Computed values

a-Si3N4 with 4.3 NH2/nm² and 4.3 NH/nm², reaction NH2* + APTES → C9H22NO3Si* + NH3 (APTES = (3-aminopropyl)triethoxysilane), 1.16 nm² supercell / optB88-vdW//r2SCAN+rVV10 (remark: not checked against measurements; its edge-sharing tetrahedra may be unusually reactive; one patch of a glass that a learned potential made; the slab has a lower form) / ΔE_rxn (separated reactants → adsorbed products): -1.51 eV / reaction energy to the fully separated products, referenced to the separated reactants: -1.00 eV / energy cost of desorbing the volatile by-product: 0.52 eV
the reaction CHCHCH* → CHCCH* + H* on Si-terminated hexagonal MoSi2(10-11) / optB88-vdW//rev-vdW-DF2 (remark: not checked against measurements) / reaction energy for separately adsorbed reactants and products: 0.30 eV
SiHN(CH3)2(a) → N(CH3)2(a) + SiH(a), NiSi(111), Ni/Si termination / optB88-vdW//rev-vdW-DF2 (remark: not checked against measurements) / reaction energy for separately adsorbed reactants and products: -0.41 eV
the reaction HCHO* → CH2* + O* on Sc/Si-terminated ScSi(010) (axes c < a < b) / optB88-vdW//rev-vdW-DF2 (remark: not checked against measurements; the program warned about an electronic state) / reaction energy for separately adsorbed reactants and products: -0.69 eV
amorphous SiO2 with 4.1 OH per nm², reaction [C4H12NSi]* + Ru(cymene)(chd) → [C4H12NSi]Ru(cymene)* + chd (Ru(cymene)(chd) = (1,3-cyclohexadiene)(p-cymene)ruthenium) at a full inhibitor layer of bis(dimethylamino)dimethylsilane (bound by SiMe2(NMe2)2 + H* → SiC4H12N* + C2H7N; 2.1 per nm²), 1.45 nm² cell / HSE06-D3(BJ)//r2SCAN+rVV10 (remark: not checked against measurements; a spectator ligand has slipped on or left its metal; one patch of a glass that a learned potential made; the slab has a lower form) / reaction energy to the fully separated products, referenced to the separated reactants: 2.53 eV
*SiClF → *SiF + *Cl on t-WSi2(112) (tetragonal phase, Si-terminated) / r2SCAN+rVV10//rev-vdW-DF2 (remark: not checked against measurements; the surface itself rearranges) / reaction energy for separately adsorbed reactants and products: -0.21 eV
reaction Ni(Cp)* → Ni(cyclo[CCHCHCHCH])* + H* on Ni(111) / optB88-vdW//rev-vdW-DF2 (remark: this method puts whole depositions too far uphill) / reaction energy for separately adsorbed reactants and products: 0.17 eV
β-ZrF4(100) with one ZrF4 adunit, ligand transfer F* + Al(CH3)3 → CH3* + AlF(CH3)2, which hands CH3 to the added Zr atom (originally bonded to 6 F), 1.54 nm² surface cell / RPBE//r2SCAN+rVV10 (remark: not checked against measurements; the product has a lower form) / energy of the separated products relative to the separated reactants: 0.93 eV / energy of the desorbed gaseous product relative to its adsorbed state: 1.54 eV
surface reaction AlO(ads) → Al(ads) + O(ads) on Mo(321) / RPBE//rev-vdW-DF2 (remark: this method puts whole depositions too far uphill) / reaction energy for separately adsorbed reactants and products: 0.18 eV
surface reaction Ti(C2H5)(CH3)Cl2* → Ti(C2H4)(CH3)Cl2* + H* on the Al-terminated γ-TiAl(110) surface / r2SCAN+rVV10//rev-vdW-DF2 (remark: this method puts whole depositions too far uphill; the slab's lower magnetic state isn't used) / reaction energy for separately adsorbed reactants and products: 0.07 eV
bond-breaking step that turns adsorbed CHCHNH into adsorbed CHCHN plus hydrogen adatom on Al/Ni-terminated NiAl(110) / r2SCAN+rVV10//rev-vdW-DF2 (remark: not checked against measurements) / reaction energy for separately adsorbed reactants and products: 0.04 eV
the reaction Mo(N(CH3)2)3N* → Mo(N(CH3)2)2N* + N(CH3)2* on Mo/N-terminated β-Mo2N(001) / optB88-vdW//rev-vdW-DF2 (remark: this method puts whole depositions too far uphill) / reaction energy for separately adsorbed reactants and products: -0.17 eV
F-transfer step from adsorbed BHF2 to the Ir(211) surface, BHF2* → BHF* + F* / RPBE//rev-vdW-DF2 (remark: not checked against measurements) / reaction energy for separately adsorbed reactants and products: 0.26 eV
chlorine transfer from adsorbed CH3Cl to the N-terminated ε-TaN(10-11) surface to form adsorbed CH3 / r2SCAN+rVV10//rev-vdW-DF2 (remark: not checked against measurements) / reaction energy for separately adsorbed reactants and products: -2.76 eV
splitting of chemisorbed AlH3F into adsorbed AlH2F and a hydrogen adatom on Al-terminated RuAl(100) / rev-vdW-DF2 (remark: this method puts whole depositions too far uphill) / reaction energy for separately adsorbed reactants and products: 0.61 eV
GaN(0001), with three Cl for every four top Ga atoms, etch step *GaCl2 + HF(g) → *GaCl2-F + H (on 1 N) (HF splitting its H-F bond), 1.05 nm² cell / rev-vdW-DF2//r2SCAN+rVV10 (remark: not checked against measurements; other bonds change too; the polar slab has an unscreened field; the product isn't quite the equation's) / reaction energy relative to the separated reactants: 0.68 eV
clean p(2×2)-reconstructed Si(100) surface with asymmetric dimers, reaction PH3 → PH2* + H*, 1.18 nm² supercell / optB88-vdW//r2SCAN+rVV10 (remark: not checked against measurements) / ΔE_rxn (separated reactants → adsorbed products): -1.94 eV
reaction ring-C6* → chain-C6* on Si-terminated PtSi(011) (axes b < a < c), chain-C6: a chain of bare carbon atoms, ring-C6: a ring of bare carbon atoms / rev-vdW-DF2 (remark: not checked against measurements) / reaction energy for separately adsorbed reactants and products: -0.94 eV
(001)-(2×1) surface of Ge with a Si surface layer one atom thick, clean away from the reaction site, reaction Cl* + H* → HCl(g) (recombinative desorption) at neighbouring atoms of two dimers in one row (Si-Cl and Si-H), 2.56 nm² surface cell / HSE06-D3(BJ)//r2SCAN+rVV10 (remark: not checked against measurements; a state with two lone dangling bonds may have a lower, spin-polarized form) / reaction energy with products at infinite separation: 2.67 eV / surface reaction energy excluding product desorption: 2.27 eV / energy needed to release the adsorbed product into the gas phase: 0.40 eV
organosilicate glass (SiCOH) with one methyl group to each Si (modelled as Si22C22O33H66), reaction Si-O + HF → Si-F + H-O of one molecule with one Si-O bond, at one 1.63 Å bond picked for a low transition state, with the attacked Si bonded to 3 O and 1 C, and the leaving O to 2 Si at an angle of 132° to the bond / r2SCAN+rVV10 (remark: this method missed its lab check on reaction energies; the glass is a bond-switching model) / E(product) − E(empty glass) − E(free molecule): -0.31 eV
CH3C(O)2CHC(CH)O + O → CH3C(O)2CHC(C)O + OH reaction with all species adsorbed on Ru(10-11) / r2SCAN+rVV10//rev-vdW-DF2 (remark: not checked against measurements) / reaction energy for separately adsorbed reactants and products: -0.04 eV
the reaction CH3NHCH2* → CH3NHCH* + H* on Cu(111) / rev-vdW-DF2 (remark: not checked against measurements) / reaction energy for separately adsorbed reactants and products: 0.45 eV
the reaction CH3CHCHC(CH3)O* → CH3CCHC(CH3)O* + H* on Si-terminated CoSi2(111) / optB88-vdW//rev-vdW-DF2 (remark: not checked against measurements) / reaction energy for separately adsorbed reactants and products: 0.22 eV
bond-breaking step that turns adsorbed CH3N(CH2)CH2CH2N(CH3)CH3 into adsorbed CH3N(CH)CH2CH2N(CH3)CH3 plus hydrogen adatom on Al/Co-terminated CoAl(110) / optB88-vdW//rev-vdW-DF2 (remark: not checked against measurements) / reaction energy for separately adsorbed reactants and products: -0.42 eV
Al(CH3)ClI_ads → Al(CH3)Cl_ads + I_ads on aluminum-terminated theta-phase CuAl2(001) / r2SCAN+rVV10//rev-vdW-DF2 (remark: this method puts whole depositions too far uphill) / reaction energy for separately adsorbed reactants and products: -0.09 eV
O-transfer step from adsorbed HCO to the Rh(111) surface, HCO* → CH* + O* / r2SCAN+rVV10//rev-vdW-DF2 (remark: not checked against measurements; the slab's lower magnetic state isn't used) / reaction energy for separately adsorbed reactants and products: -0.52 eV
elementary step Al(CH3CH(CH2)CH3)I2* → I* + Al(CH3CH(CH2)CH3)I* on the Al termination of Al3Ti(110) / RPBE//rev-vdW-DF2 (remark: this method puts whole depositions too far uphill; an adsorbate has partly split) / reaction energy for separately adsorbed reactants and products: -0.17 eV
splitting of chemisorbed SiClI2 into adsorbed SiI2 and a chlorine adatom on Si-terminated TaSi2(10-12) / rev-vdW-DF2 (remark: not checked against measurements) / reaction energy for separately adsorbed reactants and products: -0.19 eV
elementary step cyclo[C(CH2CH3)(SiH3)CHCHCHCH]* ⟶ cyclo[C(CH2CH3)(SiH2)CHCHCHCH]* + H* on the Ru/Si-terminated (110) facet of RuSi in the CsCl structure / RPBE//rev-vdW-DF2 (remark: not checked against measurements) / reaction energy for separately adsorbed reactants and products: -0.03 eV
phosphosilicate glass with one P to eight Si (modelled as Si32P4O74), reaction P-O + HCl → P-Cl + H-O of one molecule with one P-O bond, at one 1.57 Å bond picked as typical, with the attacked P bonded to 4 O, and the leaving O to 1 P and 1 Si at an angle of 134° to the bond / r2SCAN on r2SCAN+rVV10 geometries (remark: the same calculation in r2SCAN+rVV10 missed its lab check on reaction energies; the glass is a bond-switching model) / E(product) − E(empty glass) − E(free molecule): 0.74 eV
CH3C* dissociation into CH3* and C* on the Hf/N-terminated HfN(100) surface / optB88-vdW//rev-vdW-DF2 (remark: not checked against measurements; the program warned about an electronic state) / reaction energy for separately adsorbed reactants and products: -0.27 eV
bare W(110) surface, reaction Mo(CO)6 → Mo(CO)6* (between the inhibitors) at a full inhibitor layer of (dimethylamino)trimethylsilane (bound by SiMe3(NMe2) → SiC5H14N* + ½ H2; 2.0 per nm²), 1.48 nm² supercell / rev-vdW-DF2//r2SCAN+rVV10 (remark: not checked against measurements; the inhibitors move aside, over an unknown barrier) / ΔE_rxn (separated reactants → adsorbed products): -3.18 eV